{"formula": "Si vacancy near the SiO₂-covered polar faces of 4H-SiC", "case": "6.4 Å from the SiO₂/4H-SiC(0001̄) interface (C face, interface 2), on the SiC side, site bonded to 4 C", "xc": "TASK", "remark": "one site in one model; a metastable level in HSE06; the defect moves or rebonds away from this site; a broken-symmetry spin state; the same calculation in HSE06 missed its lab check", "trap energy E_T − E_V for the +1/0 transition, with E_V of 4H-SiC [eV]": 1.93, "trap energy E_T − E_V for the 0/-1 transition, with E_V of 4H-SiC [eV]": 0.85}